Within harmonic phonons (r2SCAN+U, with PBEsol+U's Born charges), mcbirneyite (copper(II) orthovanadate) (element: O) is found to have a minimum Γ-point optical phonon frequency using r2SCAN with a Hubbard U correction (imaginary modes negative) of 76 cm⁻¹, an ω_max(Γ) (r2SCAN+U, no LO-TO splitting) of 900 cm⁻¹, a minimum phonon frequency over cell-doubling q-points calculated with r2SCAN+U (negative values indicate imaginary modes) of 52 cm⁻¹, an imaginary soft-mode frequency from r2SCAN with a Hubbard U correction (most negative value, 0 if none) of 0 cm⁻¹, a maximum phonon frequency ω_max calculated with r²SCAN+U of 953 cm⁻¹ and a ⟨ω_ph⟩ (r2SCAN+U) of 379 cm⁻¹.

Within r²SCAN, a rhombohedral Zn3CoMg2(10-11) slab (R-3m, #166) is found to have a surface energy γ of 1.3 J/m^2.